Computed values

According to r²SCAN+rVV10, cubic TaN(100)/BeSiN2(010) (remark: this method failed a lab check: work of separation) has a work of separation W_sep of 2.43 J/m^2.

According to r²SCAN+rVV10, Fm-3m Ir(100) on Fd-3m TiW(100) [bcc (100)], fit 3 has a work of separation W_sep of 6.70 J/m^2, a shortest nearest-neighbor distance across the interface of 2.43 Å and a contact potential difference Φ(Ir) − Φ(TiW) of 1.87 eV.